Simulation summary

compound  space group  case  method  remark  result
chlorinated α-Al2O3(0001), with 5.1 terminal Cl and 5.1 bridging OH per nm²  -  surface Al atom (bonded to 3 O, and to N of the adsorbate; 2.2 Å below the adsorbate-free surface's top heavy atom) beside the adsorbed product of the step O-H* + Zr(NMe2)4 → O-Zr(NMe2)3* + HNMe2, coverage = 0.73/nm2  r2SCAN on r2SCAN+rVV10 geometries  the product may have lower forms  ground-state q_Bader(Al) 2.46 e; atoms-in-molecules (AIM) charge on Al with the core vacancy present and its charge counted 2.91 e
wurtzite AlN  P63mc  complex of hafnium replacing aluminum and beryllium replacing aluminum, charge state 0  DFT (r2SCAN)  -  net Bader charge of one aluminum atom located 3.7 Å from the centre of the defect 2.39 e; Al Bader charge averaged over 2 atoms located 4.0 Å from the center of the defect 2.40 e; Al Bader charge averaged over 2 atoms located 4.3 Å from the center of the defect 2.40 e